First-principles data

Q: What does r²SCAN+rVV10 give for a rearranged variant of OH/a-InGaZnO4 after 3.4 Cl-for-OH substitutions per nm² (1.16 nm^2 surface supercell) (remark: a rebuilt layer, which a real surface needn't reach; one patch of a glass that a learned potential made)?
A: The mean Bader charge (added Cl bonded to 1 Ga) is -0.61 e and the mean Cl-Ga bond length (added Cl bonded to 1 Ga) is 2.145 Å.

Q: What does r²SCAN+rVV10 give for the originally adsorbate-free (111) facet of bixbyite In2O3 after an uptake of 3.4 HF per nm² (1.78 nm^2 surface supercell) (remark: a rebuilt layer, which a real surface needn't reach)?
A: The mean Bader charge (added F bonded to 2 In) is -0.79 e and the mean F-In bond length (added F bonded to 2 In) is 2.217 Å.

Task: estimate the r²SCAN+rVV10 result for (2×1)-reconstructed Si(100) with one H on every dimer atom after H→I exchange of 0.8 per nm² (1.18 nm^2 surface supercell).
Answer: mean Bader charge (added I bonded to 1 Si) -0.56 e and mean I-Si bond length (added I bonded to 1 Si) 2.480 Å

Q: What does r²SCAN+rVV10 give for the Al(100) surface carrying 0.8 adsorbed chlorine atoms per nm², with no termination before adsorption (1.27 nm^2 surface supercell)?
A: The mean Bader charge (added Cl bonded to 2 Al) is -0.92 e and the mean Cl-Al bond length (added Cl bonded to 2 Al) is 2.383 Å.

Task: estimate the r²SCAN+rVV10 result for initially bare wurtzite ZnO(10-10) with 0.7 × 10¹⁴ O cm⁻² replaced by S (1.34 nm^2 surface supercell).
Answer: mean Bader charge (added S bonded to 3 Zn) -0.90 e and mean S-Zn bond length (added S bonded to 3 Zn) 2.256 Å

Q: What does r²SCAN+rVV10 give for the Cu(110) surface carrying 16.7 adsorbed sulfur atoms per nm², with no termination before adsorption (0.72 nm^2 surface supercell) (remark: a rebuilt layer, which a real surface needn't reach)?
A: The mean Bader charge (added S bonded to 4 Cu) is -0.70 e and the mean S-Cu bond length (added S bonded to 4 Cu) is 2.240 Å.

Q: What does r²SCAN+rVV10 give for aminated monoclinic HfO2(001), with 3.8 bridging NH2 and 3.8 bridging OH per nm², after replacing 0.9 NH2 per nm² by Br (1.05 nm² cell) (remark: a rebuilt layer, which a real surface needn't reach; the starting surface has a lower form)?
A: The mean Bader charge (added Br bonded to 1 Hf) is -0.72 e and the mean Br-Hf bond length (added Br bonded to 1 Hf) is 2.735 Å.

Task: estimate the r²SCAN+rVV10 result for initially bare Ir(111), after adsorbing 5.2 S per nm² (0.76 nm² cell).
Answer: mean Bader charge (added S bonded to 3 Ir, in an fcc hollow) -0.26 e and mean S-Ir bond length (added S bonded to 3 Ir, in an fcc hollow) 2.303 Å

Q: What does r²SCAN+rVV10 give for α-cristobalite SiO2(101) with 4.9 single silanols per nm², after adsorbing 3.7 HCl per nm² (1.63 nm² cell)?
A: The mean Bader charge (added H bonded to 1 O) is 0.68 e and the mean H-O bond length (added H bonded to 1 O) is 1.024 Å.

Task: estimate the r²SCAN+rVV10 result for initially clean InP(110) with 2.0 adsorbed HCl molecules per nm² (1.47 nm^2 surface supercell).
Answer: mean Bader charge (added Cl bonded to 1 In) -0.63 e and mean Cl-In bond length (added Cl bonded to 1 In) 2.381 Å

Q: What does r²SCAN+rVV10 give for β-Si3N4(0001) terminated with 6.0 NH2 and 6.0 NH per nm², at an adsorbed HCl coverage of 2.7 per nm² (1.50 nm^2 surface supercell)?
A: The mean Bader charge (added Cl held by hydrogen bonds alone) is -0.77 e.

Task: estimate the r²SCAN+rVV10 result for the originally bare (0001) face of alpha-Al2O3 after uptake of 15.3 HCl molecules per square nanometer (1.37 nm^2 surface supercell) (remark: a rebuilt layer, which a real surface needn't reach).
Answer: mean Bader charge (added H bonded to 1 O) 0.62 e and mean H-O bond length (added H bonded to 1 O) 0.982 Å

Q: What does r²SCAN+rVV10 give for initially clean GaN(10-10) with 4.1 adsorbed HF molecules per nm² (0.99 nm^2 surface supercell)?
A: The mean Bader charge (added H bonded to 1 N) is 0.43 e and the mean H-N bond length (added H bonded to 1 N) is 1.025 Å.

Task: estimate the r²SCAN+rVV10 result for hydroxylated m-ZrO2(-111) (4.5 bridging OH/nm²) after adsorption of 3.0 HF/nm² (1.33 nm^2 surface supercell) (remark: a rebuilt layer, which a real surface needn't reach).
Answer: mean Bader charge (added F bonded to 1 Zr) -0.77 e and mean F-Zr bond length (added F bonded to 1 Zr) 2.041 Å

Task: estimate the r²SCAN+rVV10 result for Si0.5Ge0.5(100)-(2×1), one H per dimer atom, with 1.6 HF nm⁻² adsorbed (1.23 nm^2 surface supercell) (remark: a rebuilt layer, which a real surface needn't reach; one random arrangement of the alloy).
Answer: mean Bader charge (added H bonded to 1 Si) -0.67 e and mean H-Si bond length (added H bonded to 1 Si) 1.494 Å

Task: estimate the r²SCAN+rVV10 result for the Mo(100) surface carrying 5.1 adsorbed nitrogen atoms per nm², with no termination before adsorption (0.79 nm^2 surface supercell) (remark: r2SCAN+rVV10's magnetism here may be an artefact).
Answer: mean Bader charge (added N bonded to 5 Mo) -1.49 e and mean N-Mo bond length (added N bonded to 5 Mo) 2.226 Å

Q: What does r²SCAN+rVV10 give for the Ni(110) surface carrying 17.7 adsorbed hydrogen atoms per nm², with no termination before adsorption (0.68 nm^2 surface supercell) (remark: its electronic state is in doubt)?
A: The mean Bader charge (added H bonded to 3 Ni) is -0.25 e and the mean H-Ni bond length (added H bonded to 3 Ni) is 1.676 Å.

Q: What does r²SCAN+rVV10 give for the originally adsorbate-free (111) facet of bixbyite Y2O3 after an uptake of 1.5 HF per nm² (1.94 nm^2 surface supercell)?
A: The mean Bader charge (added H bonded to 1 O) is 0.56 e and the mean H-O bond length (added H bonded to 1 O) is 0.961 Å.

Task: estimate the r²SCAN+rVV10 result for F/TiN(100) with 8.4 F atoms nm⁻² adsorbed on the originally clean surface (0.71 nm^2 surface supercell).
Answer: mean Bader charge (added F bonded to 1 Ti) -0.59 e and mean F-Ti bond length (added F bonded to 1 Ti) 1.751 Å

Q: What does r²SCAN+rVV10 give for hydroxylated rutile SnO2(110), with 4.7 terminal OH and 4.7 bridging OH per nm², after replacing 7.0 OH per nm² by F (1.29 nm^2 surface supercell) (remark: sensitive to the slab's thickness)?
A: The mean Bader charge (added F bonded to 1 Sn) is -0.72 e and the mean F-Sn bond length (added F bonded to 1 Sn) is 1.924 Å.

Q: What does r²SCAN+rVV10 give for restructured clean β-Ga2O3(010) after a surface uptake of 5.1 HBr nm⁻² (1.37 nm^2 surface supercell) (remark: a rebuilt layer, which a real surface needn't reach)?
A: The mean Bader charge (added H bonded to 1 O) is 0.62 e and the mean H-O bond length (added H bonded to 1 O) is 0.984 Å.

Task: estimate the r²SCAN+rVV10 result for initially bare NiAl(110), after adsorbing 1.1 F per nm² (0.92 nm² cell).
Answer: mean Bader charge (added F bonded to 1 Al) -0.89 e and mean F-Al bond length (added F bonded to 1 Al) 1.681 Å

Task: estimate the r²SCAN+rVV10 result for the Pt(110) surface carrying 13.8 adsorbed chlorine atoms per nm², with no termination before adsorption (0.87 nm^2 surface supercell) (remark: a rebuilt layer, which a real surface needn't reach; its electronic state is in doubt; r2SCAN+rVV10's magnetism here may be an artefact).
Answer: mean Bader charge (added Cl bonded to 2 Pt) -0.26 e and mean Cl-Pt bond length (added Cl bonded to 2 Pt) 2.378 Å